## perovskite SrZrO3 with 1 Zn for Zr and 2 Nb for Zr in 8 formula units, lowest arrangement found, stress-free, space group P-1
r2SCAN+rVV10 results
remark: not checked against measurements
share of O in the valence band edge: 0.72
share of Zn in the valence band edge: 0.24
share of Nb in the conduction band edge: 0.56
share of Zr in the conduction band edge: 0.29
share of O in the conduction band edge: 0.11

## rhombohedral LaAlO₃, Ru-for-La substitution (Ru_La), μi = μi(pure element) for every species
HSE results
remark: a hybrid suits this metal reservoir poorly; not checked against measurements
formation energy with Fermi level in mid gap: 9.43 eV
most stable charge with Fermi level in mid gap: -1 e
formation energy with Fermi level at valence band top (charge +3): 5.80 eV
formation energy with Fermi level at valence band top (charge +1): 7.69 eV
formation energy with Fermi level at valence band top (charge 0): 9.48 eV
formation energy with Fermi level at valence band top (charge -1): 12.17 eV